Crystal & Space group & System & Method & Remark & Result \\
\hline
diamond-cubic Ge & - & neutral hydrogen interstitial, 32-atom cell, from the pure elements & LDA & - & formation enthalpy 1.4 eV \\
SnSi$_3$CGe$_3$ & No. 8 & (010)-oriented surface, 5.8 Å film & GGA-PBEsol & - & mean nearest-neighbour distance 2.186 angstrom; extent of the slab's atomic coordinates along the surface normal 4.686 angstrom; minimum atomic pair distance r$_{min}$ 1.790 angstrom \\
ordered Sn$_{0.5}$Ge$_{0.5}$ & No. 156 & neutral vacancy on the tin sublattice (site 3 of 3), 24-atom cell & r²SCAN & doubtful & D(E) averaged from about 0.4 eV below to about 0.4 eV above E$_F$ 0.299 states/eV per atom \\
Cd$_2$HgS$_2$Te & No. 156 & (11-20)-oriented surface, 6.4 Å film & GGA-PBEsol & - & surface energy 0.3 J/m^2 \\
BiSbSe3 & R3m & sheet, 2 layers & PBE+D3(BJ) & doubtful & CBM depth below vacuum 5.0 eV \\
Mn$_3$Fe$_4$ & No. 166 & - & r²SCAN & - & D(E) averaged from about 0.2 eV below to about 0.2 eV above E$_F$ 0.879 states/eV per atom; spin polarization near E$_F$ 53.47 %; maximum spin magnetic moment on a single atom 2.281 μB \\
Cu & No. 225 & neutral hydrogen interstitial, 27-atom cell & GGA-PBEsol & - & D(E) averaged from about 0.4 eV below to about 0.4 eV above E$_F$ 0.298 states/eV per atom \\
CaCuAlSb$_2$ & No. 156 & - & GGA-PBEsol & - & V/N 25 Å^3/atom \\